First-principles data

| formula | symmetry | case | theory | remark | result |
|---|---|---|---|---|---|
| Sr6S5Se | C2/m, monoclinic | (010) face, 12.7 Å slab | r2SCAN meta-GGA | - | ionization energy 4.2 eV |
| MgLa2YN | P4/mmm, tetragonal | neutral V_Mg, supercell size: 30 atoms, reference: pure elements | PET-MAD-S 1.6 (machine-learned potential) | - | formation energy 1.4 eV |
| MgRh2Si | Cmcm, orthorhombic | (001) face, 7.0 Å slab | r2SCAN+rVV10 | doubtful: it includes the strain energy of another functional's geometry | surface energy 2.2 J/m² |
| MnGa4 | R-3m, rhombohedral | Ta_Mn, substitution level 1/6 | PBEsol+DMFT | - | largest lasting moment of a d shell in the paramagnet 0.553 μB; largest instantaneous moment of a d shell 1.968 μB |
| Cu4Zn4Al | I4/mmm, tetragonal | - | PET-MAD-S 1.6 (machine-learned potential) | - | elastic constant C44 57.26 GPa; Poisson's ratio (Hill average) 0.340; longitudinal speed of sound in a polycrystal 4.611 km/s; transverse speed of sound in a polycrystal 2.269 km/s; elastic Debye temperature 324.4 K |
| CsBC2F8 | P2_1/m, monoclinic | O_F (site 2 of 5), substitution level 1/16 | r2SCAN meta-GGA | - | theoretical widest gap near the Fermi level 4.889 eV; theoretical gap between filled and empty levels 1.719 eV |
| Rb2MgClBr3 | Immm, orthorhombic | - | LAK | - | theoretical band gap 4.8 eV |
| ZrTaSi | P-62m, hexagonal | - | r2SCAN meta-GGA | - | density of states within about 0.4 eV of the Fermi level 0.749 states/eV per atom |
| ZrNbGa | P4/nmm, tetragonal | neutral Nb_Zr, supercell size: 24 atoms, reference: pure elements | HSE06 hybrid DFT | doubtful: it includes the strain energy of another functional's geometry | formation energy 0.7 eV |
| Co6BPb2 | Fm-3m, cubic | - | PBEsol+DMFT | - | largest lasting moment of a d shell in the paramagnet 0.586 μB; largest instantaneous moment of a d shell 1.517 μB; mass enhancement of the quasiparticles 2.081 |
| hexagonal GdPdAl | - | (10-10) face, 12.4 Å slab | DFT (PBEsol) | - | mean distance to the nearest neighbour 2.717 Å; distance between the film's outermost nuclei 10.94 Å; shortest distance between two atoms 2.605 Å |
| Ca2LaY | P4mm, tetragonal | (110) face, 5.3 Å slab | vdW-DF-cx | doubtful | density of states within about 0.2 eV of the Fermi level 1.614 states/eV per atom |
| LiYCu2P2 | P-3m1 | - | HISS | - | density of states within about 0.2 eV of the Fermi level 0.021 states/eV per atom |
| W3Mo4 | I4/mmm, tetragonal | neutral V_W (next to 4 Mo and 4 W), supercell size: 35 atoms | r2SCAN+SOC | - | density of states within about 0.4 eV of the Fermi level 0.527 states/eV per atom |
| SrCa2N2 | P-3m1, trigonal | (11-20) face, 7.9 Å slab | mBEEF | - | electron affinity 2.1 eV |
| Ba2AgCu | P2_1/m, monoclinic | (010) face, 4.6 Å slab | r2SCAN meta-GGA | - | work function 2.3 eV |
| Hg2Zn8S2Te3Se5 | C2, monoclinic | - | r2SCAN meta-GGA | - | hole mass (harmonic mean over directions) 0.264 m_e; median energy of the optical transitions 5.132 eV; energy of mixing from HgZn4SSe4 and HgZn4STe4 in the I-4m2 structure 13.25 meV/atom |
| TiTaMo4 | Cmmm, orthorhombic | - | DFT (PBEsol) | - | density of states within about 0.2 eV of the Fermi level 0.574 states/eV per atom |
| TiCo | Pnma, orthorhombic | (100) face, 10.4 Å slab | r2SCAN meta-GGA | - | mean distance to the nearest neighbour 2.376 Å; distance between the film's outermost nuclei 9.434 Å; shortest distance between two atoms 2.362 Å |
| LaTaO4 | Cmc21 | (110) surface, 7.6 Å film | r2SCAN meta-GGA | - | electron affinity 1.5 eV |
| Cs2CaI4 | I4/mmm, tetragonal | - | DFT (PBEsol) | - | volume 49 Å³ per atom |
| Pt2Te3Se | Pmc2_1, orthorhombic | - | MS1 | doubtful: it includes the strain energy of another functional's geometry | formation energy -0.4 eV per atom |
| MoAlSb | I4mm, tetragonal | - | HSE06 hybrid DFT | doubtful: it includes the strain energy of another functional's geometry | formation energy -0.2 eV per atom |
| fluorite-type plutonium(II) hydride | - | W_Pu, substitution level 1/8 | DFT (PBEsol) | not the ground state | lattice constant a 5.118 Å; mean distance from the doped site to its 8 nearest neighbours 1.891 Å; change in volume per atom -7.133 % |